Rh7Al3 (C2/m), (110) surface, 7.8 Å film | DFT (PBEsol) | surface energy σ: 2.38 J/m2